DFT results

| compound | symmetry | system | theory | remark | pair binding energy (positive when binding is favorable) [eV] |
|---|---|---|---|---|---|
| Cu | No. 225 | Co-Cl complex formed by replacing two Cu atoms with one Co and one Cl, 108-site supercell, pair separation 3.60 Å, lattice-site separation 3.57 Å, 4 common host neighbors | PBEsol on rescaled r2SCAN geometries | the same calculation in r2SCAN missed its lab check on indium's pairs in Cu and Ag | -0.046 |
| Mo | No. 229 | interstitial-interstitial C–N complex, 2.51 Å pair in a 108-site cell, first shells of 6 Mo for C and 4 Mo for N, 1 host atom common to both | RPBE on rescaled r2SCAN geometries | not checked against measurements; the interaction reaches far, so further shells and periodic images may matter | -0.591 |